Simulation summary

low-cristobalite SiO2(101) with 4.9 single silanol groups per square nanometre, reaction O-ZnMe* + O3 → O-Zn(OOOMe)* (oxidant's insertion; following O-H* + ZnMe2 → O-ZnMe* + CH4; the grafted Zn is bonded to one O of the surface), 1.63 nm² slab cell / RPBE//r2SCAN+rVV10 (remark: not checked against measurements; a spin crossing wasn't calculated; one determinant describes ozone poorly) / apparent activation energy (TS relative to the separated reactants) 0.19 eV / ΔE‡_rev 1.81 eV
InGaZnO4 glass, reaction Zn-O + H2S → Zn-SH + H-O of one molecule with one Zn-O bond, zinc–oxygen bond of 1.92 Å taken as representative, attacked zinc with 4 O neighbours, leaving oxygen bonded to 1 Ga, 1 Zn and 1 In at 110° and 113° to the bond / r2SCAN+rVV10 (remark: barely checked against measurements; a learned potential made the glass; other bonds change too; probably about 0.2 eV too low, to judge by coupled cluster on molecules; the search is unsure in glasses with a metal) / energy of the transition state with respect to the separated reactants (free molecule and glass) 4.04 eV / ΔE‡ relative to the molecule's lowest minimum beside the bond 0.35 eV
uncovered monoclinic HfO2(-111), reaction ZrCp(NMe2)3 → Zr(C5H5)(NMe2)2* + NMe2* (dissociative adsorption), 1.31 nm² slab cell / rev-vdW-DF2//r2SCAN+rVV10 (remark: r2SCAN+rVV10 missed its lab check on barriers) / apparent activation energy (TS relative to the separated reactants) -1.50 eV / ΔE‡_rev 1.28 eV
GeSe2 glass, reaction Se-Se + H2S → Se-SH + H-Se of one molecule with one Se-Se bond, minimum from a search over such bonds / r2SCAN+rVV10 (remark: barely checked against measurements; a learned potential made the glass; probably about 0.2 eV too low, to judge by coupled cluster on molecules; a higher saddle may lie on the way) / energy of the transition state with respect to the separated reactants (free molecule and glass) 0.72 eV
amorphous SiO2 with one OH group to six Si (modelled as Si36O75H6), reaction Si-O + H2S → Si-SH + H-O of one molecule with one Si-O bond, at one 1.61 Å bond picked as typical, with the attacked Si bonded to 4 O, and the leaving O to 2 Si at an angle of 156° to the bond / rev-vdW-DF2 on r2SCAN+rVV10 geometries (remark: barely checked against measurements; the glass is a bond-switching model; probably about 0.2 eV too low, to judge by coupled cluster on molecules) / energy of the transition state with respect to the separated reactants (free molecule and glass) 2.07 eV / ΔE‡ relative to the molecule's lowest minimum beside the bond 2.20 eV
amorphous GeSe, reaction Ge-Ge + H2 → Ge-H + H-Ge of one molecule with one Ge-Ge bond, at one 2.55 Å bond picked as typical, with the attacked Ge bonded to 2 Se and 2 Ge, and the leaving Ge to 3 Se and 1 Ge at angles of 105°, 115° and 132° to the bond / rev-vdW-DF2 on r2SCAN+rVV10 geometries (remark: barely checked against measurements; a learned potential made the glass; other bonds change too; probably about 0.2 eV too low, to judge by coupled cluster on molecules; includes a lasting rearrangement of the glass; a higher saddle may lie on the way) / energy of the transition state with respect to the separated reactants (free molecule and glass) 1.32 eV
amorphous ZrSiO4, reaction Zr-O + NH3 → Zr-NH2 + H-O of one molecule with one Zr-O bond, at one 2.24 Å bond picked as typical, with the attacked Zr bonded to 6 O, and the leaving O to 1 Si and 2 Zr at angles of 106° and 129° to the bond / r2SCAN on r2SCAN+rVV10 geometries (remark: barely checked against measurements; a learned potential made the glass; other bonds change too; probably about 0.2 eV too low, to judge by coupled cluster on molecules; the search is unsure in glasses with a metal; the attacked bond doesn't fully break) / energy of the transition state with respect to the separated reactants (free molecule and glass) 2.69 eV
amorphous HfSiO4, reaction Si-O + H2S → Si-SH + H-O of one molecule with one Si-O bond, at one 1.63 Å bond picked for a low transition state, with the attacked Si bonded to 4 O, and the leaving O to 1 Si and 1 Hf at an angle of 121° to the bond / rev-vdW-DF2 on r2SCAN+rVV10 geometries (remark: barely checked against measurements; a learned potential made the glass; other bonds change too; probably about 0.2 eV too low, to judge by coupled cluster on molecules; the search is unsure in glasses with a metal; the highest of 2 saddles) / energy of the transition state with respect to the separated reactants (free molecule and glass) 0.83 eV
Ta2O5 glass, reaction Ta-O + CH3OH → Ta-OCH3 + H-O of one molecule with one Ta-O bond, at one Ta–O–Ta bridge of 171° chosen for a low-energy transition state and product, scissile bond 1.97 Å, 6 O around the attacked Ta, 2 Ta around the leaving O / r2SCAN on r2SCAN+rVV10 geometries (remark: barely checked against measurements; a learned potential made the glass; other bonds change too; probably about 0.2 eV too low, to judge by coupled cluster on molecules; the search is unsure in glasses with a metal; the attacked bond doesn't fully break) / energy of the transition state with respect to the separated reactants (free molecule and glass) 0.60 eV / ΔE‡ relative to the molecule's lowest minimum beside the bond 0.44 eV
hydrogenated amorphous SiCN with 21 atomic percent hydrogen (simulated as Si46N32C26H28), reaction Si-N + HCl → Si-Cl + H-N of one molecule with one Si-N bond, at one 1.71 Å bond picked for a low transition state and as typical, with the attacked Si bonded to 1 H and 3 N, and the leaving N to 1 H and 2 Si at angles of 92° and 131° to the bond / r2SCAN on r2SCAN+rVV10 geometries (remark: barely checked against measurements; the glass is a bond-switching model; this glass's gap and easiest reactions may be those of defects; probably about 0.2 eV too low, to judge by coupled cluster on molecules; the highest of 2 saddles; the attacked bond doesn't fully break) / energy of the transition state with respect to the separated reactants (free molecule and glass) -0.11 eV / ΔE‡ relative to the molecule's lowest minimum beside the bond 0.19 eV
Si28B6P4O75 glass (a borophosphosilicate with Si, B and P in the atomic proportions 14:3:2), reaction B-O + H2S → B-SH + H-O of one molecule with one B-O bond, at one B–O–Si linkage of 149° chosen for a low-energy product, scissile bond 1.36 Å, 3 O around the attacked B, 1 B and 1 Si around the leaving O / PBE0-D3(BJ) on r2SCAN+rVV10 geometries (remark: barely checked against measurements; the glass is a bond-switching model; probably about 0.2 eV too low, to judge by coupled cluster on molecules) / energy of the transition state with respect to the separated reactants (free molecule and glass) 1.50 eV / ΔE‡ relative to the molecule's lowest minimum beside the bond 1.84 eV
OSG network (SiCOH) of composition Si22C22O33H66 with as many CH3 groups as silicon atoms, reaction Si-CH3 + CH3OH → Si-OCH3 + CH4 of one molecule with one Si-CH3 bond, at one 1.85 Å Si–C linkage selected for a low-energy final state, target Si bonded to 3 O and 1 C, leaving C to 3 H and 1 Si, with Si–C–X angles of 111°, 111° and 112° / PBE0-D3(BJ) on r2SCAN+rVV10 geometries (remark: barely checked against measurements; the glass is a bond-switching model; probably about 0.2 eV too low, to judge by coupled cluster on molecules) / energy of the transition state with respect to the separated reactants (free molecule and glass) 1.74 eV / ΔE‡ relative to the molecule's lowest minimum beside the bond 1.73 eV
Al2SiO5 glass, reaction Al-O + HCl → Al-Cl + H-O of one molecule with one Al-O bond, site-averaged over 2 representative bonds / r2SCAN on r2SCAN+rVV10 geometries (remark: barely checked against measurements; a learned potential made the glass; probably about 0.2 eV too low, to judge by coupled cluster on molecules; the search is unsure in glasses with a metal; many such bonds gave no path; the molecule may have easier ways to react; at some sites the attacked bond doesn't fully break; at some sites a higher saddle may lie on the way) / energy of the transition state with respect to the separated reactants (free molecule and glass) 3.39 eV